Simulation summary

LDA+SOC run on Rb2K2BeAs2 (R-3m, No. 166) finished: hole effective mass (harmonic mean over directions) = 1.484 mₑ, Γ-point frequency of the computational cell's topmost phonon branch = 798.6 cm⁻¹
GGA-PBEsol run on Sr4MgO5 (I4/mmm, No. 139) finished: hole effective mass (harmonic mean over directions) = 0.959 mₑ, Voigt–Reuss–Hill shear modulus = 59.87 GPa, Young's modulus (Voigt–Reuss–Hill average) = 148.1 GPa, stiffness matrix element C11 = 173.1 GPa, stiffness matrix element C12 = 60.97 GPa
r2SCAN meta-GGA run on CaSiAs2 (I-42d, No. 122) finished: hole effective mass (harmonic mean over directions) = 0.317 mₑ
DFT-LDA run on Cd2Be2S3Se (Amm2, No. 38) finished: hole effective mass (harmonic mean over directions) = 0.379 mₑ
r2SCAN meta-GGA run on titanium orthosilicate (TiSiO4) (I-4m2, No. 119) (remark: doubtful) finished: hole effective mass (harmonic mean over directions) = 3.606 mₑ
r2SCAN meta-GGA run on LiAg4Cl5 (I4/m, No. 87) (remark: doubtful) finished: hole effective mass (harmonic mean over directions) = 1.187 mₑ
rVV10 run on SnPb3F4Br4 (Cm, No. 8) (remark: doubtful) finished: hole effective mass (harmonic mean over directions) = 0.451 mₑ
r2SCAN+rVV10 run on Hf2ZrTiS4Se4 (P1, No. 1) finished: hole effective mass (harmonic mean over directions) = 0.279 mₑ
GGA-PBEsol run on AlGa4N3O3 (Pmm2, No. 25) (remark: doubtful) finished: hole effective mass (harmonic mean over directions) = 1.994 mₑ
AK13 run on Al4P2AsSb (R3m) finished: hole effective mass (harmonic mean over directions) = 0.344 mₑ
MS-PBEl run on BeCdZn2Se4 (R3m, No. 160) finished: hole effective mass (harmonic mean over directions) = 0.384 mₑ
optB88-vdW run on Ir4Bi4TeSe3 (R3, No. 146) finished: hole effective mass (harmonic mean over directions) = 0.352 mₑ, Voigt–Reuss–Hill shear modulus = 63.40 GPa, Young's modulus (Voigt–Reuss–Hill average) = 158.7 GPa, stiffness matrix element C11 = 191.0 GPa, stiffness matrix element C12 = 65.37 GPa